Simulation summary

| Formula | Symmetry | System | Functional | Remark | Result |
|---|---|---|---|---|---|
| Ga3PSb2 | R3 | neutral Sb vacancy (V_Sb) (site 2 of 2), 24-atom cell, from the pure elements | DFT-LDA | doubtful: it includes the strain energy of another functional's geometry | formation enthalpy 2.30 eV |
| Al3NiPtPdZr3 | P-6 | - | HSE06 hybrid DFT | - | D(E) averaged from about 0.4 eV below to about 0.4 eV above EF 0.284 states/eV per atom |